First-principles data

Formula, Case, Theory, Remark, Harmonic wavenumber (intensity-weighted mean) [cm-1], Anharmonic wavenumber (Morse estimate) [cm-1], Harmonic wavenumber with D in place of H [cm-1]
α-cristobalite SiO2(101) with 4.9 single silanols per nm², "band of the antisymmetric C-H stretch of CH3 bonded to O (2 modes per cell) at the reacting site after the step O-H* + Hf(MeCp)2Me(OMe) → O-Hf(MeCp)Me(OMe)* + MeCpH, 1.6 nm² cell", r2SCAN+rVV10, such values missed their lab check in r2SCAN+rVV10; the product may have lower forms, 3069, 2938, 2277